[r2SCAN] Ga2CuIr4Fe (space group P4/mmm): Fe-site μ_spin magnitude (incl. SOC) = 3.38 Bohr magnetons, Ir-site μ_spin magnitude (incl. SOC) = 0.26 Bohr magnetons, spin contribution to the total magnetic moment with SOC = 4.39 μB per formula unit
[r2SCAN] Pt2Ru (space group I4/mmm): Ru-site μ_spin magnitude (incl. SOC) = 0.25 Bohr magnetons
[r2SCAN] NpAcLaN4 (space group I4mm): Np-site μ_spin magnitude (incl. SOC) = 1.09 Bohr magnetons
[r2SCAN] FeTiSb (space group F-43m): Ti-site μ_spin magnitude (incl. SOC) = 0.84 Bohr magnetons, Fe-site μ_spin magnitude (incl. SOC) = 2.04 Bohr magnetons, spin contribution to the total magnetic moment with SOC = 0.98 μB per formula unit